{"compound": "Al7NP3As3", "space_group": "#160", "method": "PBEsol", "Debye temperature (elastic) [K]": 351.2}
{"compound": "BaLaTe2", "space_group": "#12", "method": "optB86b-vdW", "near-Fermi-level density of states (DOS, window half-width ≈ 0.4 eV) [states/eV per atom]": 0.625}
{"compound": "MgZnHgCl6", "space_group": "#8", "method": "LDA", "electron effective mass m* [m_0]": 0.89}
{"compound": "Ca2SnF8", "space_group": "#12", "system": "under +0.75% shear between [010] and [001]", "method": "r²SCAN", "calculated direct gap Eg,dir [eV]": 5.703}